Zn4GaAl (No. 47) by DFT-r2SCAN -> field gradient Vzz (Ga) 2.51 ×10²¹ V/m², field gradient's asymmetry (Ga) 0.76, quadrupole coupling size (Ga) 10.4 MHz, highest NQR line (Ga) 5.66 MHz, field gradient Vzz (Al) -0.54 ×10²¹ V/m², field gradient's asymmetry (Al) 0.25